1. clean α-Al₂O₃(0001) surface, band of the Si-O stretch of O bonded to three Al and Si (mixed with the symmetric Al-O stretch of O bonded to three Al and Si; one mode per cell) at the reacting site after the step SiMe3(NMe2) → SiMe3* + NMe2*, 1.4 nm² cell: r2SCAN+rVV10 (remark: other bonds also changed, which the equation doesn't show; the product may have lower forms) d_avg of the bonds involved in the stretching mode 1.769 Å, bond-projected interatomic force constant in Cartesian coordinates 9.1 eV/Å²
2. amorphous InGaZnO4 with 6.9 OH per nm², band of the antisymmetric Mo-O stretch of O bonded to Mo (one mode per cell) at the reacting site before the step O-MoO2Cl* + H2O → O-MoO2(OH)* + HCl (earlier: MoO2Cl2 binds at O-H and loses Cl as HCl), 1.2 nm² cell: r2SCAN+rVV10 (remark: one small patch, and a learned potential made the glass) d_avg of the bonds involved in the stretching mode 1.708 Å, bond-projected interatomic force constant in Cartesian coordinates 43.3 eV/Å²
3. hydroxylated monoclinic HfO2(-111), with 2.3 terminal OH and 2.3 bridging OH per nm², band of the Hf-O stretch of OH bonded to Hf (one mode per cell) at the reacting site after the step (O)2HfCl2* + H2O → (O)2HfCl(OH)* + HCl (earlier: HfCl4 binds at O-H and loses Cl as HCl, then the grafted group loses Cl as HCl to another O-H), 1.3 nm² cell: r2SCAN+rVV10 (remark: the product may have lower forms) d_avg of the bonds involved in the stretching mode 2.031 Å, bond-projected interatomic force constant in Cartesian coordinates 13.0 eV/Å²
4. (101) surface of α-cristobalite SiO₂ with 4.9 Q³ silanols/nm², band of the Si-O stretch of OH bonded to Si (mixed with the motion of the slab's own bonds; bend of OH bonded to Si; the lower in wavenumber of 2 such; 2 modes per cell) at the reacting site after the step O-Hf(C5H5)2Cl* + H2O → O-Hf(C5H5)2(OH)* + HCl (earlier: HfCp2Cl2 binds at O-H and loses Cl as HCl), 1.6 nm² cell: rev-vdW-DF2 (remark: the product may have lower forms) d_avg of the bonds involved in the stretching mode 1.648 Å
5. Si(001)-2×1 with all other surface sites capped by H, band of the antisymmetric C-H stretch of CH3 bonded to Si (2 modes per cell) at the reacting site after the step SiH3CH3(g) → SiH3* + CH3* (at the two atoms of one dimer (bare Si and bare Si)), 2.4 nm² cell: r2SCAN+rVV10 (remark: the product may have lower forms) d_avg of the bonds involved in the stretching mode 1.092 Å, bond-projected interatomic force constant in Cartesian coordinates 30.5 eV/Å²
6. adsorbate-free GaN(101̄0), band of the antisymmetric Ga-N stretch of N bonded to three Ga and Mo (mixed with the Ga-N stretch of N bonded to three Ga and Mo; the 2nd highest in wavenumber of 3 such; one mode per cell) at the reacting site after the step MoO2Cl2 → MoO2Cl* + Cl*, 1.0 nm² cell: GGA-PBEsol (remark: the product may have lower forms) d_avg of the bonds involved in the stretching mode 2.022 Å
7. β-Si₃N₄(101̄0) (NH₂: 4.5 nm⁻², NH: 4.5 nm⁻²), band of the C-H stretch of CH3 bonded to N (the lower in wavenumber of 2 such; 3 modes per cell) at the reacting site after the step N-H* + Hf(NMe2)4 → N-Hf(NMe2)3* + HNMe2, 1.3 nm² cell: r2SCAN+rVV10 (remark: the product may have lower forms) d_avg of the bonds involved in the stretching mode 1.106 Å, bond-projected interatomic force constant in Cartesian coordinates 26.0 eV/Å²
8. bare (111)-oriented Rh, band of the symmetric N-H stretch of NH2 bonded to two Rh (2 modes per cell) at the reacting site after the step N2H4 → NH2* + NH2* (N2H4 dissociates at its N-N bond), 1.0 nm² cell: r2SCAN+rVV10 (remark: the product may have lower forms) d_avg of the bonds involved in the stretching mode 1.017 Å, bond-projected interatomic force constant in Cartesian coordinates 39.6 eV/Å²
9. H-terminated Ge(111) (one H per surface Ge atom), band of the antisymmetric C-H stretch of CH3 bonded to Si (6 modes per cell) at the reacting site after the step Ge-H* + SiMe3(NMe2) → Ge-SiMe3* + HNMe2, 1.2 nm² cell: GGA-PBEsol (remark: the product may have lower forms) d_avg of the bonds involved in the stretching mode 1.104 Å
10. bare (111)-oriented Au, band of the Au-Si stretch of Si bonded to Au and three C (mixed with the skeletal bend at Si bonded to Au and three C; one mode per cell) at the reacting site after the step SiMe3(NMe2) → SiMe3* + NMe2*, 1.2 nm² cell: rev-vdW-DF2 (remark: the real surface's full reconstruction is left out; the product may have lower forms) d_avg of the bonds involved in the stretching mode 2.425 Å
11. (0001)-oriented hexagonal La₂O₃ with a hydroxylated surface (OH coverage: 10.0 nm⁻²), band of the O-H stretch of OH bonded to Hf and La (one mode per cell) at the reacting site after the step O-HfCl3* + H2O → O-HfCl2(OH)* + HCl (earlier: HfCl4 binds at O-H and loses Cl as HCl), 1.2 nm² cell: GGA-PBEsol (remark: one of several forms of this termination; the product may have lower forms) d_avg of the bonds involved in the stretching mode 0.972 Å
12. TiN(111) with a full layer of O on the sites of the next N layer and H on one O in three, band of the symmetric Ti-O stretch of OH bonded to three Ti (mixed with the symmetric Ti-O stretch of O bonded to three Ti; the lower in wavenumber of 2 such; one mode per cell), 0.9 nm² cell: r2SCAN+rVV10 (remark: an idealized termination) d_avg of the bonds involved in the stretching mode 2.130 Å, bond-projected interatomic force constant in Cartesian coordinates 3.4 eV/Å², assigned motion's contribution to the vibrational band 79 %
13. bare (111)-oriented Pt, band of the symmetric Ru-O stretch of O bonded to Pt and Ru (one mode per cell) at the reacting site after the step RuO4 → RuO3* + O*, 1.1 nm² cell: rev-vdW-DF2 (remark: the product may have lower forms) d_avg of the bonds involved in the stretching mode 1.792 Å
14. bare (0001)-oriented Ru, band of the C-C stretch of CH2 bonded to C and two Ru (mixed with the scissor of CH2 bonded to C and two Ru; one mode per cell) at the reacting site after the step Et* → CH2=CH2* + H* (earlier: Et is adsorbed alone), 1.0 nm² cell: r2SCAN+rVV10 (remark: the product may have lower forms) d_avg of the bonds involved in the stretching mode 1.449 Å, bond-projected interatomic force constant in Cartesian coordinates 25.2 eV/Å², assigned motion's contribution to the vibrational band 57 %